Computed values

When Fe in an interstitial position in 4H-SiC (4H polytype, charge -1, spin 1/2, about C1 symmetry, nucleus: C with 4 Si at 1.78 to 1.94 Å and 1 Fe at 2.02 Å, 2.02 Å from the atom with the most spin) is calculated with PBEsol on HSE06 geometries, the ¹³C Fermi contact term a is -3.77 MHz, the dipolar ¹³C hyperfine coupling constant T (A∥ = a<sub>iso</sub> + 2T) is 3.31 MHz and the local spin population from Voronoi analysis is 0.019 electrons.
When H2 adsorbed on amorphous Al2O3 with 7.2 OH per nm², carrying the product of MoCl5 → MoCl4* + Cl* (with one of the surface's O pulled off it and onto the Mo in the product's settled form, so that the unit has no bond to the surface) (1.11 nm² periodic slab model) is calculated with optB88-vdW//r²SCAN+rVV10 (remark: not checked against measurements; one patch of a glass that a learned potential made; the precursor's own reaction is doubtful; the slab has a lower form), the molecular adsorption energy (negative if bound) is -0.08 eV.
We ran PBE0-D3(BJ)/SMD//B3LYP-D4 on Si–O bond cleavage in Si(OSiH<sub>3</sub>)(OH)<sub>2</sub>-OSiH<sub>3</sub> (a cluster model of SiO<sub>2</sub>) by H<sub>2</sub>F<sub>3</sub>⁻ in aqueous solution (with 3 extra explicit water molecules and 1 M etchant, via an associative route) (remark: this method missed its lab check) and found that its Gibbs energy change ΔG for forming the prereaction complex from the separated reactants at 25 °C is 8.1 kJ mol⁻¹, its relative Gibbs energy of TS1 (Si-F formation, 25 °C, separated reactants taken as zero) is 57.6 kJ mol⁻¹, its free energy of the adduct intermediate relative to the isolated reactants at 25 °C is 33.4 kJ mol⁻¹, its Gibbs free energy ΔG at 25 °C of the second transition state, involving cleavage of the Si–O bond and 2 hydrogen transfers, referenced to infinitely separated reactants is 42.5 kJ mol⁻¹ and its ΔG<sub>PC</sub> relative to isolated reactants (T = 25 °C) is 8.9 kJ mol⁻¹.
When an unsupported MgO(110) film (NaCl structure, Fm-3m, 7 cation layers) (adsorbate-free) is calculated with HSE06 on r²SCAN+rVV10 geometries (remark: not checked against measurements; the k-mesh can miss a band edge), the average bulk-based EA of the two surfaces is -0.18 eV.
We ran r²SCAN+rVV10 on the reaction butanal → butanal* (bound by its C and its O) on Mo native oxide, modeled as a-MoO<sub>3</sub> with 4.1 OH/nm² (1.46 nm² periodic slab model) (remark: one patch of a glass that a learned potential made) and found that its d<sub>TS</sub>(C–O) of the bond formed in the reaction is 2.05 Å, its d<sub>TS</sub>(O–Mo) of the bond formed in the reaction is 2.06 Å and its lower limit on the imaginary-mode wavenumber at the TS is 224 1/cm.
When the surface reaction CHCHO_ads → HCO_ads + CH_ads over W(110) is calculated with rev-vdW-DF2 (remark: this method missed its lab check), the E<sub>TS</sub> − E<sub>IS</sub>, with the adsorbed reactant as initial state is 0.62 eV.
When the surface reaction CO<sub>2</sub>_ads → CO_ads + O_ads on single-crystal Ru(10-11) is calculated with RPBE//rev-vdW-DF2 (remark: not checked against measurements), the surface reaction energy ΔE, each adsorbate in its own cell is -1.40 eV.
We ran a collision-limit estimate on r²SCAN-D4//PBE0-D3(BJ) on the gas-phase reaction Mn(mmp)2 → Mn(mmp) + mmp (mmp: 1-methoxy-2-methyl-2-propoxo) (remark: not checked against measurements) and found that its log10 k<sub>∞</sub> (s⁻¹), upper bound, 200 °C is -22.4, its log10 k<sub>∞</sub> (s⁻¹), upper bound, 300 °C is -14.8 and its log10 k<sub>∞</sub> (s⁻¹), upper bound, 400 °C is -9.5.
We ran HSE06-D3//r²SCAN+rVV10 on iPrOH adsorbed on fluorinated monoclinic HfO2(-111), with 18.3 F per nm² (non-dissociative adsorption, θ = 0.76 nm⁻²) (remark: not checked against measurements; the surface is metastable, as it has a lower form; a bond of the surface opens) and found that its adsorption energy, defined as E(adsorbate/surface) − E(surface) − E(free adsorbate) is -1.53 eV.
When C in an interstitial position in monoclinic ZrO<sub>2</sub> (charge +2, C1 symmetry, local vibrational mode: the highest of 3) is calculated with HSE06 at r²SCAN's lattice (remark: its lab check passed, but had no case like this), the harmonic wavenumber is 1333 1/cm.
We ran optB88-vdW//r²SCAN+rVV10 on ethanethiol adsorbed on amorphous SiO<sub>2</sub> surface with an OH density of 4.1 nm⁻² (1.45 nm² periodic slab model) (remark: not checked against measurements; one patch of a glass that a learned potential made; the slab has a lower form) and found that its molecular adsorption energy (negative if bound) is -0.97 eV.
When the gas-phase dissociation RhCp(CO)(PF3) → Rh(CO)(PF3) + Cp is calculated with r²SCAN-D4//ωB97X-D3(BJ) (remark: not checked against measurements), the D_0 is 3.77 eV.